First-principles data

With PBE, we obtain for TaVS5 in Pmm2 (at 9 GPa) (remark: doubtful) a volume of 19.7 Å³/atom.